DFT results

[r2SCAN] Sr₂AgF₇ (P2₁/c): ρ = 4.86 g/cm³, E_compound − E_competing phases = 22 meV per atom, cohesive energy Ec = 4.27 eV atom⁻¹
[r2SCAN] TaW (Fd-3m): ρ = 18.07 g/cm³, E_compound − E_competing phases = 39 meV per atom, cohesive energy Ec = 8.03 eV atom⁻¹, density of states at the Fermi level = 0.73 per eV per atom